Calculated properties

With HSE06, we obtain for Re on Ga's site in beta-Ga2O3 [C2/m] (charge +3, spin 1/2, on the Ga site with 6 O at a mean 2.00 Å, about Cs symmetry) an integrated spin density summed over all Ga sites of 0.04 electrons, an integrated spin density summed over all O sites of 0.21 electrons and an integrated spin density summed over all Re sites of 0.75 electrons.

With PBEsol on HSE06 geometries, we obtain for N on P's site next to O on P's site in zinc-blende GaP [F-43m] (charge 0, spin 1/2, about Cs symmetry) an integrated spin density summed over all Ga sites of 0.56 electrons, an integrated spin density summed over all N sites of 0.07 electrons, an integrated spin density summed over all O sites of 0.07 electrons and an integrated spin density summed over all P sites of 0.30 electrons.

Calculations on a defect pair of a Ga dopant on a Mg site and the Mg vacancy in MgO (charge +2, spin 3/2, about C2v symmetry) with r2SCAN on HSE06 geometries yield an integrated spin density summed over all Ga sites of 0.00 electrons, an integrated spin density summed over all Mg sites of -0.07 electrons and an integrated spin density summed over all O sites of 3.07 electrons.

With HSE06, we obtain for a Nb dopant on a Ga site in GaN (charge +1, spin 1/2, about C1 symmetry) an integrated spin density summed over all Ga sites of 0.09 electrons, an integrated spin density summed over all N sites of 0.16 electrons and an integrated spin density summed over all Nb sites of 0.75 electrons.